{"compound": "YLi4As2", "space_group": "#166", "method": "DFT (r2SCAN)", "bulk elastic modulus [GPa]": 52}
{"compound": "In4Pd2Mg5", "space_group": "#14", "method": "DFT (r2SCAN)", "bulk elastic modulus [GPa]": 63}
{"compound": "K2Fe2O7B2", "space_group": "#150", "method": "r2SCAN+U", "bulk elastic modulus [GPa]": 48}
{"compound": "V3InO8", "space_group": "#1", "method": "r2SCAN+U", "bulk elastic modulus [GPa]": 139}
{"compound": "Hf2TaMn3", "space_group": "P63/mmc", "method": "DFT (PBEsol)", "bulk elastic modulus [GPa]": 192}
{"compound": "Lu2SiI2", "space_group": "#166", "method": "DFT (r2SCAN)", "bulk elastic modulus [GPa]": 20}
{"compound": "In4HgTe3", "space_group": "#121", "method": "r2SCAN+rVV10", "bulk elastic modulus [GPa]": 32}
{"compound": "Ce7ZrO16", "space_group": "P4/mmm", "method": "DFT (r2SCAN)", "bulk elastic modulus [GPa]": 198}
{"compound": "Ba3BO3P", "space_group": "#194", "method": "DFT (r2SCAN)", "bulk elastic modulus [GPa]": 49}
{"compound": "YB", "space_group": "#166", "method": "r2SCAN+rVV10", "bulk elastic modulus [GPa]": 84}
{"compound": "SnPdY", "space_group": "#62", "method": "DFT (r2SCAN)", "bulk elastic modulus [GPa]": 100}
{"compound": "IrPtTe3", "space_group": "#166", "method": "r2SCAN+rVV10", "bulk elastic modulus [GPa]": 66}
{"compound": "Al3HoCl12", "space_group": "#151", "method": "r2SCAN+rVV10", "bulk elastic modulus [GPa]": 9}
{"compound": "Co8Pt3", "space_group": "C2/m", "method": "DFT (r2SCAN)", "bulk elastic modulus [GPa]": 218}
{"compound": "SnBeCu2Te4", "space_group": "#121", "method": "DFT (r2SCAN)", "bulk elastic modulus [GPa]": 53}
{"compound": "Be2MgP2", "space_group": "#164", "method": "DFT (r2SCAN)", "bulk elastic modulus [GPa]": 94}
{"compound": "antiperovskite PtMn3N", "method": "DFT (r2SCAN)", "bulk elastic modulus [GPa]": 140}
{"compound": "In4Sb2S9", "space_group": "#165", "method": "r2SCAN+rVV10", "bulk elastic modulus [GPa]": 79}
{"compound": "Ru3Co", "space_group": "#65", "method": "DFT (r2SCAN)", "bulk elastic modulus [GPa]": 277}
{"compound": "Ga3Zn2Sr3", "space_group": "#63", "method": "DFT (r2SCAN)", "bulk elastic modulus [GPa]": 33}
{"compound": "Pd4Hf3Si4", "space_group": "#71", "method": "DFT (r2SCAN)", "bulk elastic modulus [GPa]": 182}
{"compound": "TiMn2Ga5", "space_group": "I4/mmm", "method": "DFT (r2SCAN)", "bulk elastic modulus [GPa]": 98}
{"compound": "AlV5C2", "space_group": "#71", "method": "DFT (r2SCAN)", "bulk elastic modulus [GPa]": 224}
{"compound": "rhombohedral DyOF", "method": "DFT (r2SCAN)", "bulk elastic modulus [GPa]": 154}